Computed values

Task: estimate the r2SCAN+rVV10 result for the monoclinic Ga2O3(100)/CdSnP2(100) interface.
Answer: work of separation per unit area 0.26 J m-2, minimum distance across the interface d_min 2.67 Å and dipole-induced potential shift at the interface 0.69 eV

Task: estimate the r2SCAN+rVV10 result for the InF3(10-14)/ZnTe(110) interface.
Answer: work of separation per unit area 0.80 J m-2, minimum distance across the interface d_min 2.01 Å and dipole-induced potential shift at the interface 1.21 eV

Q: What does r2SCAN+rVV10 give for the MnSe(100)/CdZnTe2(100) [zincblende (110)] interface?
A: The work of separation per unit area is 0.30 J m-2, the minimum distance across the interface d_min is 2.94 Å and the dipole-induced potential shift at the interface is -0.13 eV.

Task: estimate the r2SCAN+rVV10 result for Pm-3m Ca3SnO(100) on Pnnm OsSb2(101).
Answer: work of separation per unit area 1.20 J m-2, minimum distance across the interface d_min 2.15 Å and dipole-induced potential shift at the interface -2.79 eV